crystal & symmetry & method & remark & mixing enthalpy with respect to Fm$\bar{3}$m LaN and Fm$\bar{3}$m LaAs [meV per atom] \\
\hline
La$_{4}$AsN$_{3}$ & Pm$\bar{3}$m, No. 221 & PBE & doubtful: the cell and its end members may not have kept one structure & 324.1 \\
La$_{4}$As$_{3}$N & Pm$\bar{3}$m, No. 221 & PBE & doubtful: the cell and its end members may not have kept one structure & 237.9 \\